Zr2TiNiSi4 [Pm], ε_[010] = -3%, uniaxial / DFT-PBE / lattice constant a: 5.237 Å / lattice constant b: 3.645 Å / lattice constant c: 6.528 Å / density: 5.378 g/cm³ / mean distance to the nearest neighbour: 2.492 Å / shortest distance from Zr to its first shell of neighbours: 2.675 Å